Computed values

SevenNet-l3i5 (machine-learned potential) predicts that AlGe₂Sb [I4̄2d, tetragonal] (at the lattice parameters of GaGe₂Sb) has a softest optical mode frequency at q = 0 (negative if unstable) of 55.47 cm-1.
PET-MAD-S 1.6 (machine-learned potential) gives In₃ZnPTe₂Se₂ [P1, triclinic] a Hill shear modulus of 19.83 GPa, an E_Hill of 49.66 GPa, a highest zone-center phonon frequency of the computed cell of 319.7 cm-1, a formation energy referenced to the P1 phases of ZnIn₃PTe₄ and ZnIn₃PSe₄ of 6.141 meV atom⁻¹, a Poisson's ratio (Hill) of 0.252 and a longitudinal sound speed in the polycrystalline material of 3.355 km/s.
PET-MAD-S 1.6 (machine-learned potential) gives Pb5SnTe6 [C2/m] (+1.5% biaxial strain in the (100) plane) a softest optical mode frequency at q = 0 (negative if unstable) of -25.06 cm-1.
SevenNet-l3i5 (machine-learned potential) gives TiHfAl₄O₁₀ [Amm2, orthorhombic] a highest zone-center phonon frequency of the computed cell of 847.6 cm-1.
PBEsol gives AuPd₄ [Immm, orthorhombic] (+1% (010) biaxial strain) a volume per atom of 15.1 A^3/atom.
SOGGA11 predicts that Pb₃SnSTeSe₂ [Pmm2, orthorhombic] has a volume per atom of 28.5 A^3/atom.
r2SCAN+D3(BJ) predicts that tetraarsenic triselenide (As₄Se₃) [R3̄m, rhombohedral] (+1.5% axial strain along [11̄00] at fixed cross-section) has a mean nearest-neighbour distance of 2.615 Å, a shortest center-to-vertex distance in the As coordination polyhedron of 2.534 Å and a maximum distance from As to its first-shell neighbors of 2.789 Å.
mBJ gives Be4Te3Se [Amm2] (+2% biaxial strain in the (010) plane) a theoretical minimum direct band gap of 2.407 eV.
PBEsol gives InAsS₃Se [P1, triclinic] a bulk modulus K of 19 GPa.
r2SCAN+D3(BJ)-ATM predicts that Cs₆OTe₂ [Fm3̄m, cubic] has a formation energy per atom of -1.29 eV/atom.
vdW-DF2 gives GaAgTa [P4/nmm, tetragonal] (at the lattice parameters of VAgGa) a DOS near EF (about ±0.2 eV) of 0.594 states/eV per atom.
MS2 gives WNbC [P3m1, trigonal] (remark: doubtful: it includes the strain energy of another functional's geometry) a formation energy per atom of -0.28 eV/atom.
BEEF-vdW gives Al₂AuAgLa₈ [I4/mmm, tetragonal] (remark: doubtful: the cell and its end members may not have kept one structure) a formation energy referenced to the P4/mmm phases of La₄AgAl and La₄AuAl of -4.041 meV atom⁻¹.
PBEsol predicts that NiCaSi₂ [P6₃/mmc, hexagonal] (remark: without LO-TO splitting) has a highest phonon wavenumber at q = 0 (without LO–TO splitting) of 354 cm-1.
PBEsol gives PtSn₂HfS₈ [C2/m, monoclinic] a softest optical mode frequency at q = 0 (negative if unstable) of -67.90 cm-1.
SevenNet-l3i5 (machine-learned potential) predicts that SnAg₃Ca₂ [R3̄m, rhombohedral] has a bulk modulus K of 49 GPa.